Calculated properties

[DD-PBE0 on HSE06 geometries] monoclinic ZrO2, Y_Zr–H_i complex, charge -1, spin 1/2, about C1 symmetry, nucleus: Zr with 7 O at 2.05 to 2.29 Å, 5.7 Å from the atom with the most spin (remark: not checked against measurements; this charge is never the stable one): quadrupole interaction constant eQV_zz/h for zirconium-91 = -25.4 MHz